DFT results

Compound, System, Functional, Remark, Result
gaseous LaCl2(OMe), name: dichloro(methoxo)lanthanum, ωB97X-D3(BJ), -, ZPE 1.169 eV; minimum harmonic frequency ω_min 31 1/cm; maximum harmonic vibrational wavenumber 3090 1/cm
gaseous BMe2(OH)⁺, "doublet, cation of: hydroxydimethylborane", ωB97X-D3(BJ), -, ZPE 2.408 eV
gaseous RhS2, name: rhodium disulfide, ωB97X-D3(BJ), "a ground state's spin is unsure; a species has a lower, rearranged form", ZPE 0.072 eV
gaseous InMe⁺, "doublet, cation of: methylindium", ωB97X-D3(BJ), -, ZPE 0.921 eV; minimum harmonic frequency ω_min 243 1/cm; maximum harmonic vibrational wavenumber 3237 1/cm
gaseous RuOI⁻, "quintet, anion of: iodooxoruthenium", ωB97X-D3(BJ), -, ZPE 0.075 eV
gaseous CH3CF2⁻, "singlet, anion of: 1,1-difluoroethyl radical", ωB97X-D3(BJ), -, ZPE 1.216 eV; minimum harmonic frequency ω_min 248 1/cm; maximum harmonic vibrational wavenumber 3107 1/cm
gaseous WH2Cl3⁺, "singlet, cation of: trichlorodihydridotungsten", ωB97X-D3(BJ), -, ZPE 0.549 eV; minimum harmonic frequency ω_min 47 1/cm; maximum harmonic vibrational wavenumber 2185 1/cm
gaseous Ti(CH2SiMe3)Cl3⁺, "doublet, cation of: trichloro(trimethylsilylmethyl)titanium", ωB97X-D3(BJ), the ion is at best metastable, ZPE 3.848 eV
gaseous Hf(NMe2)3(OEt)⁺, "doublet, cation of: tris(dimethylamido)(ethoxo)hafnium", ωB97X-D3(BJ), -, ZPE 8.589 eV
gaseous Hf(vinyl)4, name: tetravinylhafnium, ωB97X-D3(BJ), -, ZPE 4.464 eV
gaseous PH2(CF3)⁺, "doublet, cation of: (trifluoromethyl)phosphine", ωB97X-D3(BJ), -, ZPE 0.858 eV; minimum harmonic frequency ω_min 109 1/cm; maximum harmonic vibrational wavenumber 2547 1/cm
gaseous SnH2(SiH3)⁺, "singlet, cation of: dihydrido(silyl)tin", ωB97X-D3(BJ), -, ZPE 1.028 eV; minimum harmonic frequency ω_min 27 1/cm; maximum harmonic vibrational wavenumber 2329 1/cm
gaseous GeCl3(OAc)⁻, "doublet, anion of: (acetato)trichlorogermane", ωB97X-D3(BJ), -, ZPE 1.494 eV
gaseous Mn(allyl)2, name: bis(allyl)manganese, ωB97X-D3(BJ), a ground state's spin is unsure, ZPE 3.810 eV
gaseous GeF4(NH3)⁺, "doublet, in loosely held pieces, cation of: amminetetrafluorogermanium", ωB97X-D3(BJ), -, ZPE 1.202 eV
gaseous Mn2(CO)10⁻, "doublet, anion of: dimanganese decacarbonyl", ωB97X-D3(BJ), -, ZPE 2.331 eV
gaseous WH4, name: tungsten tetrahydride, ωB97X-D3(BJ), -, ZPE 0.694 eV; minimum harmonic frequency ω_min 589 1/cm; maximum harmonic vibrational wavenumber 2049 1/cm
gaseous TiCp2Me, name: bis(cyclopentadienyl)(methyl)titanium, ωB97X-D3(BJ), -, ZPE 5.608 eV
gaseous SiMe2(NC4H8), name: dimethyl(pyrrolidino)silicon, ωB97X-D3(BJ), -, ZPE 5.296 eV
gaseous La(OMe)2⁻, "singlet, anion of: dimethoxolanthanum", ωB97X-D3(BJ), -, ZPE 2.191 eV
gaseous YH(OEt)2⁻, "doublet, anion of: diethoxohydridoyttrium", ωB97X-D3(BJ), -, ZPE 3.896 eV
gaseous SiCl2(SMe)⁺, "singlet, cation of: dichloro(methanethiolato)silicon", ωB97X-D3(BJ), -, ZPE 1.208 eV; minimum harmonic frequency ω_min 84 1/cm; maximum harmonic vibrational wavenumber 3224 1/cm
gaseous Zn(EtCp)2⁻, "doublet, rearranged, anion of: bis(ethylcyclopentadienyl)zinc", ωB97X-D3(BJ), -, ZPE 7.565 eV
gaseous GaH(OMe), name: hydrido(methoxo)gallium, ωB97X-D3(BJ), -, ZPE 1.283 eV; minimum harmonic frequency ω_min 58 1/cm; maximum harmonic vibrational wavenumber 3095 1/cm
gaseous Rh(MeCp)(C2H4)⁻, "doublet, anion of: (ethylene)(methylcyclopentadienyl)rhodium", ωB97X-D3(BJ), -, ZPE 4.420 eV
gaseous ZrClBr⁺, "doublet, cation of: bromochlorozirconium", ωB97X-D3(BJ), -, ZPE 0.056 eV
gaseous WHCl5⁻, "doublet, anion of: pentachlorohydridotungsten", ωB97X-D3(BJ), -, ZPE 0.363 eV; minimum harmonic frequency ω_min 39 1/cm; maximum harmonic vibrational wavenumber 2073 1/cm
gaseous GaH(NMe3)⁺, "doublet, cation of: hydrido(trimethylamine)gallium", ωB97X-D3(BJ), -, ZPE 3.523 eV
gaseous Zn(EtCp)⁻, "singlet, in loosely held pieces, anion of: (ethylcyclopentadienyl)zinc", ωB97X-D3(BJ), -, ZPE 3.761 eV
gaseous GeMe(OH)3⁺, "doublet, cation of: trihydroxy(methyl)germane", ωB97X-D3(BJ), -, ZPE 2.071 eV
gaseous SnFBr3⁺, "doublet, cation of: tribromofluorotin", ωB97X-D3(BJ), -, ZPE 0.124 eV; minimum harmonic frequency ω_min 55 1/cm; maximum harmonic vibrational wavenumber 702 1/cm
gaseous SnH2(PH3), name: dihydrido(phosphine)tin, ωB97X-D3(BJ), -, ZPE 1.062 eV; minimum harmonic frequency ω_min 119 1/cm; maximum harmonic vibrational wavenumber 2519 1/cm